Calculated properties

r2SCAN run on Ti5Cd3 (Cmmm), on the lattice of Ti5In3 (remark: doubtful: the average over energy may be far from the value at the Fermi level itself, and can even change the other way) finished: density of states within about 0.2 eV of the Fermi level = 1.087 states/eV per atom